First-principles data

Within r²SCAN+rVV10, 1-hexyne adsorbed on clean (110) surface of tungsten (1.13 nm² cell) is found to have a molecular adsorption energy (negative if bound) of -5.16 eV.

Within rev-vdW-DF2//r²SCAN+rVV10, MoO2Cl2 adsorbed on a full inhibitor layer of 1,2,4-triazole (bound by triazole + OH* → C2H2N3* + H2O; 3.4 per nm²) on amorphous SiO2 surface bearing 4.1 OH groups per nm² (1.45 nm² cell) (remark: not checked against measurements; one patch of a glass that a learned potential made; the slab has a lower form) is found to have a molecular adsorption energy (negative if bound) of -0.96 eV.

MoCl5 adsorbed on a full inhibitor layer of acetylacetone (enol) (bound by Hacac + OH* → C5H7O2* + H2O; 2.0 per nm²), less one molecule per cell, on amorphous TiO2 surface bearing 4.1 OH groups per nm² (1.46 nm² cell) was studied in r²SCAN+rVV10 (remark: not checked against measurements; one patch of a glass that a learned potential made), where its molecular adsorption energy (negative if bound) equals -1.20 eV.

Within HSE06-D3(BJ)//r²SCAN+rVV10, tetrakis(dimethylamido)hafnium adsorbed on a full inhibitor layer of trimethoxy(propyl)silane (bound by Si(nPr)(OMe)3 + H* → SiC5H13O2* + CH4O; 2.5 per nm²) on amorphous HfO2 surface bearing 6.7 OH groups per nm² (1.19 nm² cell) (remark: not checked against measurements; one patch of a glass that a learned potential made) is found to have a molecular adsorption energy (negative if bound) of -0.70 eV.

Bis(ethylcyclopentadienyl)ruthenium adsorbed on a full inhibitor layer of butylamine (bound by BuNH2 → C4H10N* + ½ H2; 2.5 per nm²), less one molecule per cell, on clean (0001) surface of ruthenium (1.57 nm² cell) was studied in r²SCAN+rVV10 (remark: not checked against measurements), where its molecular adsorption energy (negative if bound) equals -1.57 eV.

Within r²SCAN+rVV10, Mo(CO)6 adsorbed on a full inhibitor layer of hexanethiol (bound by HexSH → C6H13* + S* + ½ H2; 2.6 per nm²) on clean (110) surface of molybdenum (1.54 nm² cell) (remark: not checked against measurements) is found to have a molecular adsorption energy (negative if bound) of -0.61 eV.

Hexanethiol adsorbed on amorphous Al2O3 surface bearing 7.2 OH groups per nm² (1.11 nm² cell) was studied in r²SCAN+rVV10 (remark: not checked against measurements; crowded by its periodic images; one patch of a glass that a learned potential made; the slab has a lower form), where its molecular adsorption energy (negative if bound) equals -1.18 eV.

Pyridine adsorbed on amorphous WO3 with 4.1 OH/nm² (model of the native oxide on W) (1.46 nm² cell) was studied in r²SCAN+rVV10 (remark: not checked against measurements; one patch of a glass that a learned potential made), where its molecular adsorption energy (negative if bound) equals -1.22 eV.

Within rev-vdW-DF2//r²SCAN+rVV10, diethyl disulfide adsorbed on bare Cu(111) (0.88 nm² cell) (remark: this method missed its lab check on desorption; crowded by its periodic images) is found to have a molecular adsorption energy (negative if bound) of -1.13 eV.

Within optB88-vdW//r²SCAN+rVV10, tricarbonyl(trimethylenemethane)ruthenium adsorbed on a full inhibitor layer of 3-hexyne (bound by hexyne + H* → C6H11*; 2.7 per nm²), less one molecule per cell, on amorphous MoO3 with an OH density of 4.1 nm⁻², as a model of native Mo oxide (1.46 nm² cell) (remark: not checked against measurements; one patch of a glass that a learned potential made) is found to have a molecular adsorption energy (negative if bound) of -1.05 eV.

H2O adsorbed on a full inhibitor layer of pivalic acid (bound by tBuCOOH + NH2* → C5H9O2* + NH3; 3.4 per nm²) on a-Si3N4 with an areal density of 4.3 per nm² for NH2 and 4.3 per nm² for NH (1.16 nm² cell) was studied in ωB97M-V//r²SCAN+rVV10 (remark: r2SCAN+rVV10 missed its lab check on layers' densities and losses; one patch of a glass that a learned potential made; the slab has a lower form), where its molecular adsorption energy (negative if bound) equals -0.42 eV.

Within r²SCAN+rVV10, bis(ethylcyclopentadienyl)ruthenium adsorbed on a full inhibitor layer of 1,2,4-triazole (bound by triazole → C2H2N3* + ½ H2; 5.6 per nm²), less one molecule per cell, on bare TiN(100) surface (1.78 nm² cell) (remark: not checked against measurements) is found to have a molecular adsorption energy (negative if bound) of -0.92 eV.

Within rev-vdW-DF2//r²SCAN+rVV10, bis(ethylcyclopentadienyl)ruthenium adsorbed on a full inhibitor layer of butanethiol (bound by BuSH + OH* → C4H9S* + H2O; 5.7 per nm²) on native oxide of Co metal (wurtzite CoO(0001) model, 5.7 bridging OH groups per nm²) (1.40 nm² cell) (remark: not checked against measurements; this method nearly closes the oxide's gap) is found to have a molecular adsorption energy (negative if bound) of -0.45 eV.

Tricarbonyl(cycloheptatriene)molybdenum adsorbed on Cu2O(100) with 5.6 bridging OH per nm² (a model of copper's native oxide) (1.43 nm² cell) was studied in r²SCAN+rVV10 (remark: not checked against measurements), where its molecular adsorption energy (negative if bound) equals -0.97 eV.

Within optB88-vdW//r²SCAN+rVV10, B2H6 adsorbed on H-terminated Si(100)-(2×1), one H per surface dimer atom (1.18 nm² cell) (remark: not checked against measurements) is found to have a molecular adsorption energy (negative if bound) of -0.27 eV.

Within optB88-vdW//r²SCAN+rVV10, HfCl4 adsorbed on a full inhibitor layer of butanethiol (bound by BuSH + OH* → C4H9S* + H2O; 3.0 per nm²), less one molecule per cell, on hydroxylated (-111) surface of monoclinic ZrO2, with 4.5 bridging OH groups per nm² (1.33 nm² cell) (remark: not checked against measurements) is found to have a molecular adsorption energy (negative if bound) of -2.56 eV.